DFT results

[hybrid DFT (HSE06)] ferroelectric lithium metatantalate in R3c, Ni-for-Ta substitution (NiTa): nearest-neighbour Ni–O distance, charge state -1 = 1.88 angstrom, nickel displacement from the lattice site in the -1 charge state = 0.09 angstrom, nearest-neighbour Ni–O distance, charge state -2 = 1.91 angstrom, nickel displacement from the lattice site in the -2 charge state = 0.10 angstrom, nearest-neighbour Ni–O distance, charge state -3 = 2.05 angstrom, nickel displacement from the lattice site in the -3 charge state = 0.11 angstrom
[DFT (r2SCAN)] rhombohedral YOF in R-3m, Ni on Y's site: nearest-neighbour Ni–O distance, charge state -2 = 1.95 angstrom, nickel displacement from the lattice site in the -2 charge state = 1.11 angstrom, nearest-neighbour Ni–O distance, charge state -3 = 1.87 angstrom, nickel displacement from the lattice site in the -3 charge state = 1.28 angstrom